Calculated properties

DFT (r2SCAN) predicts that the point defect In(Si) in Cu3Y2Si (Pmm2, no. 25) (site fraction 1/4) has a lattice constant a of 3.663 angstrom, a b lattice parameter of 4.190 angstrom, a unit-cell edge length c of 7.347 angstrom, an average distance from the dopant site to its 3 nearest neighbors of 2.547 angstrom and a change in average atomic volume of 2.283 %.
DFT (r2SCAN) predicts that the point defect In(Pd) in CuPd3Ba8 (R-3m, no. 166) (site fraction 1/6) has a lattice constant a of 9.413 angstrom, a unit-cell edge length c of 22.79 angstrom, an average distance from the dopant site to its 6 nearest neighbors of 3.388 angstrom and a change in average atomic volume of 3.706 %.